Calculated properties

Formula  System  Method  Remark  Result
amorphous InGaZnO4 quenched at 3 K/ps  O atom (neighbours Ga at 1.99 Å (which has 5 O), Zn at 2.00 Å (4 O), In at 2.27 Å (6 O), In at 2.44 Å (6 O); H at 2.19 Å; 2.2 Å from the defect) at interstitial H (charge 0; as H on metal; nearest metals Zn at 1.7 Å, Ga at 2.2 Å, Ga at 2.7 Å, In at 2.9 Å and Zn at 3.2 Å)  r2SCAN  a learned potential made the glass; this form is never the stable one in HSE06  site-projected s spin magnetisation (PAW sphere) 0.008 electrons; p contribution to the atom's net spin in its projector augmented-wave (PAW) sphere 0.190 electrons
non-crystalline Ga-Zn oxide of metal composition Ga:Zn = 2:1  O atom (neighbours Ga at 1.83 Å (which has 4 O), Ga at 1.83 Å (4 O), Zn at 2.07 Å (4 O); 2.55 Å from the defect) at an O vacancy (charge +1; the missing O was bonded to 2 Ga and 2 Zn; nearest metals Ga at 2.2 Å, Ga at 2.3 Å, Zn at 2.4 Å, Zn at 2.6 Å and Ga at 3.5 Å)  HSE06 on r²SCAN geometries  a learned potential made the glass; this form is never the stable one in HSE06  site-projected s spin magnetisation (PAW sphere) 0.004 electrons; p contribution to the atom's net spin in its projector augmented-wave (PAW) sphere 0.034 electrons
amorphous In-Ga-Zn oxide (In:Ga:Zn = 2:3:1)  O atom (neighbours Zn at 2.00 Å (which has 4 O), In at 2.19 Å (6 O), In at 2.23 Å (4 O), In at 2.25 Å (6 O); 3.45 Å from the defect) at an O vacancy (charge +1; the missing O was bonded to 1 In, 1 Ga and 1 Zn; nearest metals In at 1.9 Å, Zn at 2.3 Å, Ga at 2.6 Å, In at 3.0 Å and In at 3.2 Å)  r2SCAN  a learned potential made the glass; this form is never the stable one in HSE06  site-projected s spin magnetisation (PAW sphere) 0.006 electrons; p contribution to the atom's net spin in its projector augmented-wave (PAW) sphere 0.040 electrons
amorphous 3:1:2 indium-gallium-zinc oxide  In atom (neighbours O at 2.05, 2.06, 2.10 and 2.15 Å; nearest metal Zn at 3.22 Å; 5.03 Å from the defect) at an O vacancy (charge +1; the missing O was bonded to 2 In and 1 Ga; nearest metals In at 1.9 Å, In at 2.1 Å, Ga at 2.3 Å, In at 3.3 Å and In at 3.7 Å)  HSE06 on r²SCAN geometries  a learned potential made the glass; it may ionize in a larger cell; this form is never the stable one in HSE06  site-projected s spin magnetisation (PAW sphere) 0.002 electrons; p contribution to the atom's net spin in its projector augmented-wave (PAW) sphere 0.001 electrons; d component of the site-projected spin magnetisation (PAW sphere) 0.000 electrons
amorphous 1:3:2 indium-gallium-zinc oxide  Ga atom (neighbours O at 1.83, 1.87 and 1.87 Å; nearest metal Ga at 2.88 Å; 1.87 Å from the defect) with the most spin in its sphere at an O vacancy holding one H (charge 0; as H on metal; the missing O was bonded to 1 In and 2 Ga; nearest metals Ga at 1.6 Å, Ga at 1.9 Å, In at 2.5 Å, Zn at 3.3 Å and In at 3.5 Å)  r2SCAN  a learned potential made the glass; it may ionize in a larger cell; this form is never the stable one in HSE06  site-projected s spin magnetisation (PAW sphere) 0.126 electrons; p contribution to the atom's net spin in its projector augmented-wave (PAW) sphere 0.108 electrons; d component of the site-projected spin magnetisation (PAW sphere) 0.004 electrons
amorphous In-Ga-Zn oxide (In:Ga:Zn = 5:1:6)  In atom (neighbours O at 2.07, 2.15, 2.17, 2.20, 2.28 and 2.30 Å; nearest metal Zn at 2.90 Å; 3.91 Å from the defect) at interstitial H (charge 0; as H on metal; nearest metals Zn at 1.6 Å, Zn at 1.8 Å, Zn at 2.4 Å, Zn at 3.2 Å and Zn at 3.3 Å)  r2SCAN  a learned potential made the glass; the structure isn't a minimum in HSE06; this form is never the stable one in HSE06  site-projected s spin magnetisation (PAW sphere) -0.001 electrons; p contribution to the atom's net spin in its projector augmented-wave (PAW) sphere -0.001 electrons; d component of the site-projected spin magnetisation (PAW sphere) 0.001 electrons
amorphous Ga2O3  Ga atom (neighbours O at 1.91, 1.92, 1.99 and 2.16 Å; nearest metal Ga at 2.98 Å; 2.01 Å from the defect) with the most spin in its sphere at an O vacancy holding one H (charge 0; as H on metal; the missing O was bonded to 3 Ga; nearest metals Ga at 1.9 Å, Ga at 2.0 Å, Ga at 2.4 Å, Ga at 3.4 Å and Ga at 3.6 Å)  LAK on r²SCAN geometries  a learned potential made the glass; it may ionize in a larger cell; this form is never the stable one in HSE06  site-projected s spin magnetisation (PAW sphere) 0.221 electrons; p contribution to the atom's net spin in its projector augmented-wave (PAW) sphere 0.082 electrons; d component of the site-projected spin magnetisation (PAW sphere) 0.000 electrons
non-crystalline In-Zn oxide of metal composition In:Zn = 1:1  H atom (neighbours Zn at 1.63 Å (which has 3 O), Zn at 1.87 Å (4 O), In at 2.42 Å (5 O); nearest O at 2.20 and 2.65 Å) at interstitial H (charge 0; as H on metal; nearest metals Zn at 1.6 Å, Zn at 1.9 Å, In at 2.4 Å, Zn at 3.1 Å and Zn at 3.2 Å)  LAK on r²SCAN geometries  a learned potential made the glass; the structure isn't a minimum in HSE06; this form is never the stable one in HSE06  site-projected s spin magnetisation (PAW sphere) 0.114 electrons
amorphous 1:4:1 indium-gallium-zinc oxide  O atom (neighbours Ga at 1.85 Å (which has 4 O), Zn at 1.93 Å (3 O), Ga at 2.01 Å (4 O); 2.54 Å from the defect) at an O vacancy holding one H (charge 0; as H on metal; the missing O was bonded to 2 Ga and 1 Zn; nearest metals Ga at 1.8 Å, Ga at 2.0 Å, Zn at 2.1 Å, Ga at 2.9 Å and Ga at 3.6 Å)  HSE06 on r²SCAN geometries  a learned potential made the glass; it may ionize in a larger cell; this form is never the stable one in HSE06  site-projected s spin magnetisation (PAW sphere) 0.012 electrons; p contribution to the atom's net spin in its projector augmented-wave (PAW) sphere 0.030 electrons
non-crystalline In-Ga oxide of metal composition In:Ga = 1:2  Ga atom (neighbours O at 1.78, 1.84 and 1.85 Å; nearest metal In at 2.88 Å; 4.68 Å from the defect) with the most spin in its sphere at an O vacancy holding one H (charge 0; as H on metal; the missing O was bonded to 1 In and 2 Ga; nearest metals Ga at 1.6 Å, Ga at 1.7 Å, In at 2.9 Å, Ga at 3.1 Å and Ga at 3.2 Å)  LAK on r²SCAN geometries  a learned potential made the glass; this form is never the stable one in HSE06  site-projected s spin magnetisation (PAW sphere) 0.086 electrons; p contribution to the atom's net spin in its projector augmented-wave (PAW) sphere 0.120 electrons; d component of the site-projected spin magnetisation (PAW sphere) 0.010 electrons
non-crystalline In-Ga oxide of metal composition In:Ga = 1:5  Ga atom (neighbours O at 1.83, 1.83, 1.85 and 1.97 Å; nearest metal Ga at 3.04 Å; 4.5 Å from the defect) at an O vacancy holding two H (charge +1; as H2; the missing O was bonded to 3 Ga; nearest metals Ga at 2.2 Å, Ga at 2.2 Å, Ga at 2.5 Å, In at 3.5 Å and Ga at 3.7 Å)  r2SCAN  a learned potential made the glass; it may ionize in a larger cell; this form is never the stable one in HSE06  site-projected s spin magnetisation (PAW sphere) 0.003 electrons; p contribution to the atom's net spin in its projector augmented-wave (PAW) sphere 0.002 electrons; d component of the site-projected spin magnetisation (PAW sphere) 0.000 electrons
non-crystalline Ga-Zn oxide of metal composition Ga:Zn = 1:5  Zn atom (neighbours O at 1.89, 1.97 and 2.01 Å; nearest metal Zn at 2.58 Å; 2.1 Å from the defect) at an O vacancy (charge +1; the missing O was bonded to 4 Zn; nearest metals Zn at 1.6 Å, Zn at 2.1 Å, Zn at 2.7 Å, Zn at 2.7 Å and Ga at 3.2 Å)  HSE06 on r²SCAN geometries  a learned potential made the glass; this form is never the stable one in HSE06  site-projected s spin magnetisation (PAW sphere) 0.060 electrons; p contribution to the atom's net spin in its projector augmented-wave (PAW) sphere 0.066 electrons; d component of the site-projected spin magnetisation (PAW sphere) 0.005 electrons